When Pt_Ga in gallium arsenide (GaAs) (charge 0, spin 3/2, about Td symmetry, nucleus: As with 4 Ga at 2.45 to 2.46 Å, 6.18 Å from the atom with the most spin, mean of 12 alike) is calculated with DFT-HSE06 (remark: the ground state is unsure; the isotropic part lacks core polarization; in a test radical the isotropic part was over 25% off the all-electron value), the principal HFCC A(⁷⁵As), smallest in magnitude is 10.5 MHz, the ⁷⁵As A-tensor principal value (second largest in magnitude) is 10.8 MHz and the ⁷⁵As A-tensor principal value A3 (ordered by increasing magnitude) is 21.8 MHz.